Relaxed structures from a DFT study of one F atom on free-standing monolayer 1H-WS2 with two S vacancies, one in each face and as close as they can be

They can include metastable forms, forms that only their symmetry keeps from distorting, and reference structures, such as a clean host or a free molecule. Many lattices were held, and may come from another functional. Learned potentials proposed many of the starting structures, and made any amorphous part.

A sheet (1 F, 52 S and 27 W atoms, net moment 1 μB), relaxed in r2SCAN+rVV10:
80
Lattice="14.2861 8.2481 0 -14.2861 8.2481 0 0 0 17" pbc="T T F"
S -1.538 2.698 6.927
S 1.536 2.699 6.926
S -4.744 2.762 6.923
S 4.742 2.763 6.922
S -9.567 5.54 6.929
S -6.36 5.523 6.916
S -3.167 5.499 6.922
S -0.001 5.498 6.931
S 3.165 5.499 6.923
S 6.358 5.523 6.918
S 9.565 5.541 6.932
S -11.244 8.295 6.949
S -7.976 8.276 6.918
S -4.767 8.272 6.918
S -1.588 8.267 6.926
S 1.585 8.266 6.926
S 4.765 8.271 6.919
S 7.973 8.275 6.92
S -6.348 11.026 6.918
S -3.156 11.039 6.928
S -0.002 11.031 6.938
S 3.154 11.038 6.927
S 6.345 11.025 6.918
S 11.242 8.295 6.952
S -1.514 13.832 6.954
S 1.511 13.832 6.953
W -1.432 0.929 8.5
W 1.43 0.93 8.498
W -6.347 3.688 8.474
W -3.156 3.663 8.486
W -0.001 3.659 8.501
W 3.152 3.663 8.486
W 6.344 3.688 8.475
W -7.958 6.443 8.474
W -4.764 6.431 8.473
W -1.588 6.427 8.483
W 1.586 6.426 8.483
W 4.761 6.43 8.474
W 7.955 6.443 8.477
W -11.169 6.457 8.496
W 11.167 6.456 8.499
W -9.569 9.187 8.485
W -6.366 9.188 8.472
W -3.176 9.191 8.479
W -0.001 9.185 8.488
W 3.174 9.191 8.479
W 6.364 9.187 8.473
W 9.566 9.187 8.487
W -4.752 11.945 8.481
W 4.75 11.945 8.48
W -1.575 11.955 8.503
W 1.573 11.955 8.502
W -0.001 14.748 8.551
F 0.001 0.003 9.87
S -4.757 2.768 10.036
S 4.753 2.767 10.036
S -9.548 5.535 10.036
S -6.359 5.523 10.029
S -3.178 5.507 10.037
S -0.001 5.513 10.049
S 3.175 5.506 10.037
S 6.356 5.522 10.031
S 9.546 5.535 10.039
S -11.197 8.293 10.043
S -7.964 8.275 10.033
S -4.773 8.269 10.029
S -1.594 8.265 10.041
S 1.591 8.265 10.041
S 4.77 8.269 10.03
S 7.961 8.275 10.035
S 11.195 8.293 10.045
S -6.352 11.022 10.032
S -3.174 11.023 10.044
S 3.172 11.024 10.043
S 6.349 11.022 10.031
S -1.573 2.721 10.063
S 1.568 2.718 10.064
S -0.001 11.016 10.054
S -1.566 13.789 10.084
S 1.565 13.79 10.082
